Simulation summary

| Crystal | Symmetry | Case | experimental value | Functional | Room-temperature resistivity [uOhm cm] |
|---|---|---|---|---|---|
| Hf4ZnInN2 (hafnium zinc indium nitride) | P-6m2 | - | - | r²SCAN | 48.9 |
| Ca-Ag-Cd compound Ca2AgCd | P4/mmm | lattice parameters set to Ca2AgIn values | - | r²SCAN | 12.4 |
| VGe (vanadium germanide) | P2_13 | lattice parameters set to TaGe values | - | PBEsol | 55.3 |
| Zr2Ni2GeSi | P4mm | - | - | PBEsol | 29.2 |
| Cd-Ag compound CdAg | I4_1/amd | - | CdAg (Pm-3m): resistivity 6.6 μΩ cm (298 K) | r²SCAN | 4.4 |
| Sr-Ni-In compound SrNi2In2 | I4/mmm | - | - | PBEsol | 12.2 |
| WNbSi2 (tungsten niobium silicide) | P4mm | - | - | r²SCAN | 25.2 |
| Mo-Ir-Al compound Mo2IrAl9 | P312 | - | - | PBEsol | 49.7 |